TbMn6Sn6 (space group P6/mmm)
functional: r2SCAN meta-GGA
Tb local moment (4f moments not included): -0.21 μB
Mn local moment (4f moments not included): 3.74 μB

samarium cobalt manganese oxide (Sm2CoMnO6) (space group P2_1/c, monoclinic)
functional: r2SCAN+U
Co local moment (4f moments not included): 2.53 μB
Mn local moment (4f moments not included): 2.75 μB

perovskite-type BRh3Sm
functional: r2SCAN meta-GGA
Rh local moment (4f moments not included): 0.21 μB

dysprosium iron antimonide (Dy6FeSb2) (space group P-62m, hexagonal)
functional: r2SCAN+rVV10
Fe local moment (4f moments not included): -2.62 μB

holmium neptunium oxide (Ho6NpO12) (space group R-3, rhombohedral)
functional: r2SCAN meta-GGA
Np local moment (4f moments not included): 1.02 μB

Ho5Rh3 intermetallic (space group P6_3/mcm, hexagonal)
functional: r2SCAN meta-GGA
Rh local moment (4f moments not included): 0.03 μB

TbNi4Au (space group F-43m)
functional: r2SCAN meta-GGA
Tb local moment (4f moments not included): -0.06 μB
Ni local moment (4f moments not included): 0.42 μB

neodymium scandium silicide (Nd2ScSi2) (space group P4/mbm, tetragonal)
functional: r2SCAN meta-GGA
Nd local moment (4f moments not included): 0.04 μB
Sc local moment (4f moments not included): 0.15 μB

TmFe4Ge2 (space group P42/mnm)
functional: r2SCAN meta-GGA
Tm local moment (4f moments not included): -0.14 μB
Fe local moment (4f moments not included): 2.67 μB
Ge local moment (4f moments not included): -0.07 μB

barium thulium rhenium oxide (Ba3Tm2ReO9) (space group P-3m1, trigonal)
functional: r2SCAN meta-GGA
Re local moment (4f moments not included): 0.44 μB

Sm6TcO12 (space group R-3)
functional: r2SCAN meta-GGA
Tc local moment (4f moments not included): 0.57 μB

terbium iron oxide (Tb3Fe5O12) (space group Ia-3d, cubic)
functional: r2SCAN+U
O local moment (4f moments not included): 0.07 μB